Calculated properties

According to LDA, Ge$_2$BiSbS$_5$ [Cm] (remark: doubtful: it includes the strain energy of another functional's geometry) has an excess enthalpy over a mechanical mixture of Cm Ge$_2$Bi$_2$S$_5$ and Cm Ge$_2$Sb$_2$S$_5$ of 1.937 meV atom⁻¹.